crystal  space group  case  theory  result
Ga2HfHg  P4/mmm, tetragonal  -  DFT (r2SCAN)  Debye temperature from elastic constants 235.3 K
carbon disulfide  Cmce, orthorhombic  -  mTASK  calculated band-gap energy 4.43 eV
ordered LuSe0.8S0.2  I4/mmm, tetragonal  under biaxial strain of -3% in the (001) plane  PET-MAD-S 1.6 (machine-learned potential)  mean atomic volume 20.5 Å3/atom
AsAuCs2  Cmcm, orthorhombic  -  r²SCAN+D3(BJ)  electron effective mass 0.39 m_0